## LiRaLaTeO6 (F-43m, No. 216)
r²SCAN shifted to the HSE06 gap results
refractive index extrapolated to infinite wavelength: 1.96
ion-clamped dielectric constant: 3.85
index of refraction n for 589 nm light: 1.99
Vd: 43
direct absorption edge (α = 1 μm⁻¹): 5.26 eV
calculated onset–gap separation (E_onset − E_gap): 0.10 eV

## Zn2AsBr (I-42d)
r²SCAN+rVV10 results
energy separation ΔE to the next valence band: 0.00 eV

## MgTiPt2Sb2 (I-42d, No. 122)
r2SCAN results
main component Vzz of the EFG tensor at Mg: 0.091 ×10²¹ V/m²
Mg-site field-gradient asymmetry parameter: 0.00
Mg NQCC (absolute value): 0.439 MHz
highest pure quadrupole resonance frequency of magnesium: 0.132 MHz
main component Vzz of the EFG tensor at Ti: -0.40 ×10²¹ V/m²
Ti-site field-gradient asymmetry parameter: 0.00

## La2Ni2Ga3 (C2/m, No. 12)
r2SCAN results
Fermi-level density of states: 0.66 per eV per atom